Calculations on Feᵢ in monoclinic HfO₂ (No. 14) (charge 0, spin 1, about C1 symmetry, nucleus: Hf with 7 O at 2.10 to 2.24 Å and 1 Fe at 2.73 Å, 2.73 Å from the atom with the most spin) with HSE06 (remark: hardly checked against measurements for such a metal; the orbital term is left out, and may be large; the isotropic part lacks core polarization) yield a Hf-177 isotropic HFCC of -1.75 MHz and a ¹⁷⁷Hf anisotropic hyperfine parameter b (A∥ = a + 2b) of -2.54 MHz.
With r2SCAN on HSE06 geometries, we obtain for interstitial H next to interstitial O in HfZrO4 (Pc) (polar orthorhombic phase, Hf and Zr in alternate (001) planes, charge 0, spin 1/2, about C1 symmetry, nucleus: Hf with 8 O at 2.10 to 2.64 Å, 2.13 Å from the atom with the most spin) (remark: this charge is never the stable one; the isotropic part lacks core polarization) a Hf-177 isotropic HFCC of -12.9 MHz and a ¹⁷⁷Hf anisotropic hyperfine parameter b (A∥ = a + 2b) of 0.57 MHz.
Calculations on a vacancy of O next to interstitial H in HfSiO4 (I41/amd) (charge -2, spin 1/2, about C1 symmetry, nucleus: Hf with 1 H at 2.02 Å and 7 O at 2.09 to 2.33 Å, 3.13 Å from the atom with the most spin) with r2SCAN on HSE06 geometries (remark: hardly checked against measurements for such a metal; the orbital term is left out, and may be large; the isotropic part lacks core polarization) yield a Hf-177 isotropic HFCC of 69.0 MHz and a ¹⁷⁷Hf anisotropic hyperfine parameter b (A∥ = a + 2b) of 7.17 MHz.
With r2SCAN on HSE06 geometries, we obtain for Hf on Si's site next to interstitial O in α-quartz SiO2 (P3221) (charge -1, spin 1/2, about C1 symmetry, nucleus: Hf with 5 O at 1.94 to 2.05 Å, part of the defect, 2.04 Å from the atom with the most spin) (remark: the isotropic part lacks core polarization) a Hf-177 isotropic HFCC of -38.9 MHz and a ¹⁷⁷Hf anisotropic hyperfine parameter b (A∥ = a + 2b) of 0.91 MHz.